DFT results

We ran r2SCAN on Ca4H3F5 (space group Pm) and found that its E_form is -2.9 eV/atom. We ran PBEsol on substitutional Rh on the Ge site (Rh_Ge) in chalcopyrite MgGeP2 (1 in 8) and found that its net spin magnetization integrated over the cell is 0.929 μB and its maximum atom-resolved spin moment is 0.201 μB. When substitutional Ge on the Al site (Ge_Al) (site 2 of 2) in Ga2Al3P5 (space group C2, monoclinic) (1 in 9) is calculated with PET-MAD-S 1.6 (machine-learned potential), the ΔE_sub is 1.5 eV. We ran HSE06 on MgCd4S2Se3 (space group Cm, monoclinic) and found that its lattice constant a is 7.342 Å, its lattice parameter b is 4.239 Å and its cell parameter along the c axis is 17.52 Å. When SrSe3 (space group P-421m, tetragonal) is calculated with mTASK, the direction-averaged hole mass m_h (harmonic mean) is 1.427 m₀ and the median photon energy of the optical transitions is 5.600 eV. We ran r2SCAN-L on ZrRh6Ge4 (space group P-6m2) and found that its mean density of states in a window of roughly ±0.4 eV centred on E_F is 0.483 states/eV per atom. We ran WC on Ca2Cu3O5 (100) (space group Cmmm, orthorhombic) (3.8 Å film) and found that its surface energy is 1.3 J m⁻². We ran PBEsol on CaHOAt (010) (space group C2/m, monoclinic) (6.2 Å film) and found that its computed minimum vertical band gap is 3.273 eV. When neutral antisite Sb on the Mg sublattice (Sb_Mg) in MgCu2SbS4 (space group I-42m, tetragonal) (32-atom cell, from the pure elements) is calculated with MACE-MPA-0 (machine-learned potential), the energy of formation is 2.9 eV. When substitutional Te on the Cl site (Te_Cl) (next to 6 Cs) in Cs3Ag2Cl3Br2 (space group Fmmm, orthorhombic) (1 in 9) is calculated with vdW-DF2 (remark: doubtful: it includes the strain energy of another functional's geometry), the ΔE_sub is 3.2 eV. We ran PET-OMAD-S (machine-learned potential) on Hf3Rh4In (space group C2/m, monoclinic) and found that its volume per atom is 17 A^3/atom. We ran vdW-DF on KAuC2 (space group P4/mmm, tetragonal) and found that its computed widest gap in the density of states around E_F is 2.111 eV and its computed energy of the lowest unoccupied state relative to the highest occupied state is 2.111 eV. When the neutral N interstitial (N_i) in face-centered cubic Rh (27-atom cell, from the pure elements) is calculated with r2SCAN, the energy of formation is 1.8 eV. We ran MS0 on a neutral O vacancy defect (Vac_O) (next to 1 Hf and 2 Ti) in Hf2TiGeO8 (space group P2/m, monoclinic) (24-atom cell, from the pure elements) (remark: doubtful: it includes the strain energy of another functional's geometry) and found that its energy of formation is 6.2 eV. We ran optB88-vdW on Sn substituting for Ga (site 1 of 2) in BaGa2O4 (space group Cc) (1 in 8) and found that its net spin magnetization integrated over the cell is 0.999 μB and its maximum atom-resolved spin moment is 0.376 μB. When the (010) surface of RbTlAu2I4 (space group I222) (12.8 Å film) is calculated with LDA, the VBM depth below vacuum is 6.0 eV. We ran mBJ on Lu substituting for Y in Y2ScAlO6 (space group P21/c) (1 in 8) and found that its computed widest gap in the density of states around E_F is 5.769 eV and its computed energy of the lowest unoccupied state relative to the highest occupied state is 5.769 eV. When a neutral Y vacancy defect (Vac_Y) (9-fold site) in Y2I3 (space group C2/m, monoclinic) (30-atom cell) is calculated with r2SCAN+D3(BJ) (remark: doubtful), the net spin magnetization integrated over the cell is 3 μB. When O substituting for N (6-fold site) in Ca3NbN3 (space group Cmcm) (1 in 12) is calculated with LDA (remark: doubtful), the net spin magnetization integrated over the cell is 0.001 μB and the maximum atom-resolved spin moment is 0.000 μB. We ran HSE06 on Sr5Se4Te (100) (space group I4/m, tetragonal) (5.0 Å film) and found that its VBM depth below vacuum is 5.0 eV. We ran r2SCAN on Ga3BN2P2 (11-20) (space group P3m1, trigonal) (8.3 Å film) and found that its surface energy is 0.5 J m⁻². When the neutral O interstitial (O_i) in PdNb2S2Se4 (space group C2/m, monoclinic) (27-atom cell) is calculated with TM, the mean density of states in a window of roughly ±0.4 eV centred on E_F is 0.192 states/eV per atom. When Nb4W3Mo4 (110) (space group C2/m, monoclinic) (4.4 Å film) is calculated with HISS (remark: doubtful: it includes the strain energy of another functional's geometry), the surface energy is 3.3 J m⁻². We ran r2SCAN on Sr2CuNiGeSi (space group Pmm2) (remark: doubtful: the cell and its end members may not have kept one structure) and found that its mixing enthalpy with respect to P4mm Sr2Ni2GeSi and P4mm Sr2Cu2GeSi is 25.54 meV/atom. We ran PBEsol on Cr2Rh3Pt4 (100) (space group C2/m, monoclinic) (8.1 Å film) (remark: not the ground state) and found that its electron work function is 4.6 eV. When a sheet of CdClI (space group P21/m) (1 layer) is calculated with rVV10, the computed band-gap energy is 2.6 eV. We ran PBEsol on AuInTe2 (space group P21) and found that its lattice constant a is 6.612 Å, its lattice parameter b is 4.450 Å, its cell parameter along the c axis is 7.743 Å, its ρ_calc is 8.265 g/cm^3, its mean nearest-neighbour distance is 2.668 Å and its interaxial angle β in the conventional cell is 90.27 deg. We ran mBJ on InAl2Ga3Se5S (space group Cm, monoclinic) and found that its computed band-gap energy is 1.9 eV. We ran r2SCAN on TaTi2SnS8 (space group C2/m, monoclinic) and found that its mean density of states in a window of roughly ±0.4 eV centred on E_F is 0.357 states/eV per atom. When CaMnFeC2 (space group Fdd2, orthorhombic) is calculated with r2SCAN (remark: doubtful), the mean density of states in a window of roughly ±0.4 eV centred on E_F is 0.426 states/eV per atom, the spin polarization around the Fermi energy is -21.36 % and the maximum atom-resolved spin moment is 1.706 μB. We ran GW (G0W0@r2SCAN) on a free-standing 2D crystal of TeSe2 (space group C2/m, monoclinic) (2 layers) and found that its computed band-gap energy is 1.8 eV. We ran r2SCAN on Ti2MoAl (110) (space group P4/mmm, tetragonal) (6.8 Å film) and found that its surface energy is 2.3 J m⁻².